{"compound": "ZnPdIr2Sc4", "space_group": "R-3m", "method": "r²SCAN", "resistivity times mean free path along worst axis [×10⁻¹⁶ Ω m²]": 13.8}
{"compound": "Sc4P2Se", "space_group": "R-3m", "method": "r²SCAN", "resistivity times mean free path along worst axis [×10⁻¹⁶ Ω m²]": 62.9}
{"compound": "Ba3InAlSi2", "space_group": "Imm2", "method": "r²SCAN", "resistivity times mean free path along worst axis [×10⁻¹⁶ Ω m²]": 423}
{"compound": "InTl2Se3", "space_group": "C2/c", "method": "r2SCAN+rVV10", "resistivity times mean free path along worst axis [×10⁻¹⁶ Ω m²]": 126}
{"compound": "Ir2RuZr", "space_group": "P4/mmm", "method": "r²SCAN", "resistivity times mean free path along worst axis [×10⁻¹⁶ Ω m²]": 6.33}
{"compound": "Al5Ca4", "space_group": "P6_3/mmc", "method": "r²SCAN", "resistivity times mean free path along worst axis [×10⁻¹⁶ Ω m²]": 27.7}
{"compound": "AlTi2C", "space_group": "R3m", "method": "r²SCAN", "resistivity times mean free path along worst axis [×10⁻¹⁶ Ω m²]": 101}
{"compound": "Pd2BaAs", "space_group": "I4_1/amd", "method": "r2SCAN+rVV10", "resistivity times mean free path along worst axis [×10⁻¹⁶ Ω m²]": 55.7}